Simulation summary

amorphous HfO2 with 6.7×10¹⁴ OH/cm², reaction O-H* + Hf(NEtMe)4 → O-Hf(NEtMe)3* + HNEtMe (Hf(NEtMe)4 = tetrakis(ethylmethylamido)hafnium) at a full inhibitor layer of bis(dimethylamino)dimethylsilane (bound by SiMe2(NMe2)2 + H* → SiC4H12N* + C2H7N; 1.7 per nm²), less one molecule per cell,, 1.19 nm² periodic slab, gas held at 10 Pa; transition-state theory on HSE06-D3(BJ)//r2SCAN+rVV10 (remark: not checked against measurements; crowded by its periodic images; one patch of a glass that a learned potential made; other bonds change too; with estimated vibrations); Arrhenius activation energy of the surface reaction starting from the adsorbed state at 250 °C: 0.06 eV; log10 of the forward rate constant from the adsorbed state (s⁻¹) at 250 °C: 8.8